Formula	Space group	Theory	Result
Ni₃Rh₂Ir₂	C2/m	r2SCAN with spin–orbit coupling	Rh orbital moment for magnetization along [0.10 0 1] 0.030 μ_B; Ir orbital moment for magnetization along [0.10 0 1] -0.006 μ_B; Rh orbital moment for magnetization along [1 0 −0.02] 0.021 μ_B; Ir orbital moment for magnetization along [1 0 −0.02] 0.031 μ_B
MnSbO4	Cmmm	r2SCAN with spin–orbit coupling	Mn orbital moment for magnetization along [1 −0.01 0] -0.002 μ_B
CrFe₂	P3̄m1	r2SCAN with spin–orbit coupling	m_orb(Fe) for M ∥ c 0.044 μ_B; Fe orbital moment for magnetization along the a axis 0.047 μ_B
NiIr₃	P4/mmm	r2SCAN with spin–orbit coupling	m_orb(Ni) for M ∥ c 0.022 μ_B; Ni orbital moment for magnetization along the a axis 0.015 μ_B
VCrMn₃	Cmcm	r2SCAN with spin–orbit coupling	orbital moment μL of Cr for b-axis magnetisation -0.017 μ_B; Cr orbital moment for magnetization along the a axis -0.016 μ_B
CoIrGaAl	P4mm	r2SCAN with spin–orbit coupling	m_orb(Ir) for M ∥ c 0.013 μ_B; Co orbital moment for magnetization along the a axis 0.021 μ_B; Ir orbital moment for magnetization along the a axis 0.018 μ_B
Hf₃Fe₂Co₇	R3̄m	r2SCAN with spin–orbit coupling	Fe orbital moment for magnetization along the a axis 0.061 μ_B
Fe₃Ir	P2/m	r2SCAN with spin–orbit coupling	orbital moment μL of Ir for b-axis magnetisation 0.106 μ_B; Ir orbital moment for magnetization along [0.13 0 1] 0.110 μ_B